Computed values

Calculations on Ga4Te5S in P1 with PBE yield a bulk modulus of 21 GPa.

Calculations on monoclinic GeSiO4 in C2 with PBE yield an energy of formation of -2.08 eV per atom.

Calculations on a 2D sheet of trigonal In2SeS in P-3m1 (2 layers) with PBE+D3(BJ) yield an electron affinity of 4.54 eV.

With optB88-vdW, we obtain for Bi substituting for Te in Ga2TeSe in R3m (under -1% of biaxial strain in the (0001) plane (on the ordered crystal's own axes), 1 in 7) (remark: doubtful: it includes the strain energy of another functional's geometry) a substitution energy of 1.36 eV.